## HfGeO4(010) surface [Cmmm], 10.0 Å slab
DFT-PBEsol results
electron affinity: 6.41 eV

## Sb2STe2 [R3m], nanosheet, N = 2 layers
PBEsol+D3(BJ) results
remark: doubtful
electron affinity: 3.76 eV

## C(110) surface [Fd-3m], 3.8-Å-thick slab passivated with hydrogen
DFT-PBE results
electron affinity: 1.11 eV

## Ga2AlP2As(010) surface [Cm], 3.9 Å slab
revPBE+D3(BJ) results
electron affinity: 3.42 eV

## Y2HfSiO7(010) surface [Cm], 9.2 Å slab
HSE06@PBE results
electron affinity: 1.48 eV

## BiSbI6 [P312], sheet, 2 layers
HSE06@PBE results
electron affinity: 3.76 eV

## Ga5P2As3 [Imm2], (100) surface, 7.9 Å film
DFT-PBEsol results
electron affinity: 4.12 eV

## SrZnNF(100) surface [P4/nmm], 7.3 Å slab
DFT-PBEsol results
electron affinity: 3.59 eV

## MgCrO4(110) surface [I4_1/amd], 7.0 Å slab
DFT-PBEsol results
remark: doubtful
electron affinity: 5.72 eV

## WMoO4Br4 [Pm], nanosheet, layer count 1
HSE06@PBE results
electron affinity: 5.40 eV

## BeZn4Se5(100) surface [I-4m2], 4.0 Å slab
DFT-PBE results
electron affinity: 3.26 eV

## B2NAs [C2/m], (010) surface, 5.2 Å film
r2SCAN+rVV10 results
electron affinity: 5.09 eV

## MgZn3S2Se2 [P3m1], (11-20) surface, 8.0 Å film
r2SCAN+D3(BJ)-ATM results
electron affinity: 3.42 eV

## SrMg2Bi2(11-20) surface [P-3m1], 9.6 Å slab
DFT-PBEsol results
electron affinity: 3.40 eV

## CsNa2BO3(100) surface [Pmmn], 8.8 Å slab
DFT-PBE results
electron affinity: 2.30 eV

## SnPtS4 [P2/m], nanosheet, N = 2 layers
PBE+D3(BJ) results
electron affinity: 4.88 eV